Calculated properties

BaRhCu2 (R3m), neutral Ba vacancy, 32-atom cell by SG4 (remark: doubtful: the average over energy may be far from the value at the Fermi level itself, and can even change the other way) => average DOS within approximately ±0.4 eV of the Fermi level 0.572 states/eV per atom
Hf2TiNi4Ge4 (Immm), neutral Ge vacancy (9-fold site), supercell size: 33 atoms by r2SCAN => average DOS within approximately ±0.4 eV of the Fermi level 0.411 states/eV per atom
V2Al3 (P4132) by LDA => average DOS within approximately ±0.4 eV of the Fermi level 0.982 states/eV per atom
Ca8As5P (I-4), Ge substituting for As (site 1 of 2), 1 in 10 by PBEsol => average DOS within approximately ±0.4 eV of the Fermi level 0.478 states/eV per atom
Zr3MoSi2 (Pmc21), neutral Si vacancy (9-fold site), supercell size: 24 atoms by v2-sregTM => average DOS within approximately ±0.4 eV of the Fermi level 0.827 states/eV per atom
Ga8SiGe3O4 (C2) by PBEsol => average DOS within approximately ±0.4 eV of the Fermi level 0.112 states/eV per atom, mixing energy relative to Ga2SiO and Ga2GeO in the I-42d structure 0.303 meV/atom
V5BGe3 (P63/mcm), substitutional Ti on the vanadium site (8-fold site), site fraction 1/20 by SCAN+rVV10 => average DOS within approximately ±0.4 eV of the Fermi level 0.651 states/eV per atom
SrNiGe3 (I4mm), Co substituting for Ni, 1 in 5 by vdW-DF-cx => average DOS within approximately ±0.4 eV of the Fermi level 0.354 states/eV per atom
La8GeSe7 (I4/mmm), P substituting for Se (site 2 of 2), 1 in 14 by HSE06 => average DOS within approximately ±0.4 eV of the Fermi level 0.404 states/eV per atom
Cu3Sn (P63/mmc), Fe substituting for Sn, 1 in 6 by PBEsol => average DOS within approximately ±0.4 eV of the Fermi level 0.368 states/eV per atom, DOS spin polarization near EF -24.58 %, total magnetic moment per cell 3.004 μB, largest atomic spin magnetic moment 2.842 μB
L12 FePt3 (Pm-3m), substitutional Rh on the Pt site, site fraction 1/24 by r2SCAN (remark: not the ground state) => average DOS within approximately ±0.4 eV of the Fermi level 0.755 states/eV per atom, DOS spin polarization near EF -24.00 %, total magnetic moment per cell 38.62 μB, largest atomic spin magnetic moment 3.576 μB
MgPd7Sb2As2 (C2/m), substitutional Pb on the As site, site fraction 1/8 by optB88-vdW => average DOS within approximately ±0.4 eV of the Fermi level 0.456 states/eV per atom
Ba5V5O14 (P-3m1), substitutional As on the O site (2-fold site), site fraction 1/14 by r2SCAN+D3(BJ)-ATM (remark: doubtful: the run may have ended in a false, metastable or unconverged electronic or spin state) => average DOS within approximately ±0.4 eV of the Fermi level 0.228 states/eV per atom, DOS spin polarization near EF 97.39 %
Ca2Ga2Al5 (P4/mmm), neutral Ga-on-Al antisite (10-fold site), 36-atom cell by LDA => average DOS within approximately ±0.4 eV of the Fermi level 0.318 states/eV per atom
Y6Se2S3 (P-1) by r2SCAN-L => average DOS within approximately ±0.4 eV of the Fermi level 0.605 states/eV per atom
Sn2SiGe3 (Pmm2), substitutional N on the Ge site (next to 2 Ge and 2 Si), site fraction 1/12 by PBEsol => average DOS within approximately ±0.4 eV of the Fermi level 0.226 states/eV per atom
HfPtGa6 (R-3m) by mBEEF => average DOS within approximately ±0.4 eV of the Fermi level 0.283 states/eV per atom
Pd12Ag3Cu (P4/mmm) by LDA => average DOS within approximately ±0.4 eV of the Fermi level 1.016 states/eV per atom
Ti3Pd5 (P4/mmm), substitutional Cd on the Pd site (next to 5 Pd and 5 Ti), 20% Cd substitution by HSE06 => average DOS within approximately ±0.4 eV of the Fermi level 0.544 states/eV per atom
AuSn3 (C2), neutral Au vacancy (site 2 of 3), supercell size: 32 atoms by PBEsol => average DOS within approximately ±0.4 eV of the Fermi level 0.446 states/eV per atom
Ta3Si2 (P4/mbm), substitutional Sn on the Si site, site fraction 1/12 by r2SCAN => average DOS within approximately ±0.4 eV of the Fermi level 0.484 states/eV per atom
LaFeCoAsN (Cmc21) by optPBE-vdW => average DOS within approximately ±0.4 eV of the Fermi level 0.880 states/eV per atom, DOS spin polarization near EF 8.08 %, largest atomic spin magnetic moment 0.578 μB
ScZr2PdCu2Al3 (Amm2) by HSE06 => average DOS within approximately ±0.4 eV of the Fermi level 0.495 states/eV per atom
Sr4Sb3 (I-43d) by PBEsol => average DOS within approximately ±0.4 eV of the Fermi level 0.732 states/eV per atom